crystal; system; theory; remark; net W growth per cycle (200 °C) [atoms/nm²]
thermal ALD of W on W(110) from WCl5, then AlH3(N(CH3)3); doses: 10 Pa for 2 s then 100 Pa for 10 s, with 5 s purges; a mean-field microkinetic model on rev-vdW-DF2 (worse than guessing on published processes); "this model missed its lab check; saturation is unsure, as dense layers rebuild the surface; by-products leave only because the model's crowding weakens their binding; the cycles deposit an excess of the co-reactant's metal, off the film's composition, with solid WC favoured; the co-reactant alone keeps depositing its own metal; the outcome rests on a by-product's vapour pressure, which is very unsure"; 0.21